Computed values

## amorphous InGaZnO4 generated with a cooling rate of 3 K/ps, O atom (bonded to 1 In, 2 Ga and 1 Zn; 3.78 Å from the defect) at an O vacancy (charge +2; the missing O was bonded to 3 Ga; nearest metals Ga at 1.7 Å, Ga at 2.1 Å, Ga at 2.7 Å, Ga at 2.7 Å and In at 3.3 Å)
r2SCAN meta-GGA results
remark: not checked against measurements; a learned potential made the glass; includes a lasting rearrangement of the glass; without the cell's charged background, about 0.2 eV higher per unit of positive charge; with the core hole its sign may differ
initial-state O 1s binding-energy shift (relative to its element's mean in the defect-free film): 0.21 eV
initial-state O 1s binding-energy shift (relative to the same atom without the defect): -0.18 eV